DFT results

DFT-r2SCAN predicts that MgZn3Se4 (space group P-43m) has a mean longitudinal optical phonon energy ħω_LO of 32 meV, a high-frequency dielectric constant ε∞ used in the polaron model of 5.78 and a total (electronic + ionic) dielectric constant used for polaron modeling of 8.8. r2SCAN+rVV10 gives beta-GaS (space group P63/mmc) a mean longitudinal optical phonon energy ħω_LO of 43 meV and a total (electronic + ionic) dielectric constant used for polaron modeling of 8.0. r2SCAN+rVV10 predicts that S (space group R-3) has a mean longitudinal optical phonon energy ħω_LO of 32 meV and a total (electronic + ionic) dielectric constant used for polaron modeling of 5.4. r2SCAN+rVV10 predicts that Na2CdSnS4 (space group I-4) has a mean longitudinal optical phonon energy ħω_LO of 33 meV and a total (electronic + ionic) dielectric constant used for polaron modeling of 7.6. DFT-r2SCAN gives Zn4TeSe3 (space group P-43m) a mean longitudinal optical phonon energy ħω_LO of 29 meV, a high-frequency dielectric constant ε∞ used in the polaron model of 6.82 and a total (electronic + ionic) dielectric constant used for polaron modeling of 9.9.